Simulation summary

rev-vdW-DF2 run on dissociation of adsorbed SiCH3 into adsorbed CH3 and Si on Ru(0001) (remark: not checked against measurements) finished: ΔE of reaction with adsorbates at infinite separation = 0.30 eV
r2SCAN+rVV10//rev-vdW-DF2 run on loss of one H atom from adsorbed C2H4 to the Ir(111) surface, leaving CH2CH* and H*, at a carbon precoverage of 3.9 atoms per nm², 1.03 nm² surface supercell (remark: not checked against measurements; the layer rearranges into a lower form than its reference; the search may have missed a lower arrangement of the layer) finished: ΔE of reaction with adsorbates at infinite separation = -0.01 eV
r2SCAN+rVV10 run on Si(100)(2×1) saturated with one OH/H pair per dimer (all OH on one side of the row), reaction O-H* + MoO2Cl2 → O-MoOCl2(OH)*, 1.18 nm² surface unit cell (remark: not checked against measurements) finished: ΔEr for forming the adsorbed products from the non-interacting reactants = -0.91 eV
optB88-vdW//r2SCAN+rVV10 run on amorphous Si3N4 with 4.3 NH2 and 4.3 NH per nm², reaction W(CO)6 → WC6O6* (in which the surface's Si-N bond parts), 1.16 nm² cell (remark: not checked against measurements; its edge-sharing tetrahedra may be unusually reactive; one patch of a glass that a learned potential made; the slab has a lower form) finished: ΔEr for forming the adsorbed products from the non-interacting reactants = -1.10 eV